Computed values

| Compound | System | Method | Remark | Result |
|---|---|---|---|---|
| clean (110) surface of NiAl | surface Ni atom (bonded to H, 6 Al and 4 Ni, and to Si of the adsorbate; level with the adsorbate-free surface's top heavy atom; one of 2 alike) beside reacted trisilylamine (split into H7NSi3 (on Al and Ni) and 2 × H (on Ni)), coverage = 1.08/nm2 | r2SCAN ΔSCF on r2SCAN+rVV10 geometries | its lab check passed, but had no case like this; other products may be lower | Ni 2p3/2 core-electron binding energy (CEBE) from EF on a scale anchored to one measured line 853.14 eV; Ni 2p3/2 BE shift from the substrate signal 0.27 eV; initial-state contribution to the substrate-referenced nickel 2p3/2 binding-energy shift 0.32 eV; final-state contribution to the Ni 2p3/2 core-level shift relative to the substrate peak -0.05 eV |
| bare (010) surface of NiSi (space group Pnma, b < a and b < c) | surface Ni atom (bonded to 4 Si, and to Br of the adsorbate; 0.2 Å above the adsorbate-free surface's top heavy atom) beside reacted SiBr4 (split into Br3Si (on Ni and Si) and Br (on Si)), coverage = 0.89/nm2 | r2SCAN ΔSCF on r2SCAN+rVV10 geometries | its lab check passed, but had no case like this; the thin slab distorts; the surface is metastable, as it has a lower form; its calibration, in a metal, may not carry over; other products may be lower | Ni 2p3/2 core-electron binding energy (CEBE) from EF on a scale anchored to one measured line 852.89 eV |